First-principles data

We ran DFT (LDA) on ZnSnSeO6 in P312 and found that its Voigt–Reuss–Hill shear modulus is 50.27 GPa, its Hill-averaged Young's modulus is 136.0 GPa, its elastic stiffness coefficient c11 is 311.7 GPa, its elastic stiffness coefficient c12 is 165.6 GPa and its elastic stiffness coefficient c13 is 77.51 GPa.
When GaAl3AsSb3 in R3m is calculated with DFT-PBEsol, the Voigt–Reuss–Hill shear modulus is 31.48 GPa, the Hill-averaged Young's modulus is 79.66 GPa, the elastic stiffness coefficient c11 is 103.5 GPa, the elastic stiffness coefficient c12 is 35.17 GPa and the elastic stiffness coefficient c13 is 30.13 GPa.
When AlGa3Sb3As in Pm is calculated with SevenNet-l3i5 (machine-learned potential), the Voigt–Reuss–Hill shear modulus is 19.53 GPa, the Hill-averaged Young's modulus is 50.64 GPa, the maximum phonon frequency at Γ (simulation cell) is 291.4 cm⁻¹, the Poisson's ratio from the Hill-averaged bulk and shear moduli is 0.296, the HV (empirical estimate) is 2.949 GPa and the longitudinal wave speed cL in a polycrystal is 3.687 km/s.
We ran PET-OMat-S (machine-learned potential) on Ti2RuSi2 in P4/mbm, no. 127 and found that its Voigt–Reuss–Hill shear modulus is 93.97 GPa, its Hill-averaged Young's modulus is 237.6 GPa, its elastic stiffness coefficient c11 is 320.1 GPa, its elastic stiffness coefficient c12 is 150.5 GPa, its elastic stiffness coefficient c13 is 110.0 GPa and its elastic stiffness coefficient c33 is 194.7 GPa.